RPBE gives a single Mo adatom at a close-packed step on Mo(110) with Ge in every other edge site (remark: the same calculation in r2SCAN+rVV10 missed its lab check on metal adatoms; the adatom is metastable, as it's lower once it enters or rearranges the surface; the added element's arrangement is assumed) an E_ads at the step foot (vs. free atom, negative = bound) of -4.940 eV.

DFT-PBEsol gives a single Cu adatom at an W-substituted A-type step of Cu(111), with every second edge atom replaced by W (remark: the same calculation in r2SCAN+rVV10 missed its lab check on metal adatoms; the added element's arrangement is assumed) an E_ads at the step foot (vs. free atom, negative = bound) of -4.124 eV.

r2SCAN+rVV10 gives a single iridium adatom at an A-type step, with its square microfacet, on Rh(111) (remark: this method missed its lab check on metal adatoms; the adatom is metastable, as it's lower once it enters or rearranges the surface; the slab's magnetism may be an artefact) an E_ads at the step foot (vs. free atom, negative = bound) of -6.659 eV.

RPBE predicts that a single Ru adatom at an A step (square microfacet) of Ru(0001) whose edge carries Sn in every third site (remark: the same calculation in r2SCAN+rVV10 missed its lab check on metal adatoms; the adatom is metastable, as it's lower once it enters or rearranges the surface; functionals disagree on its spin; the added element's arrangement is assumed) has an E_ads at the step foot (vs. free atom, negative = bound) of -5.668 eV.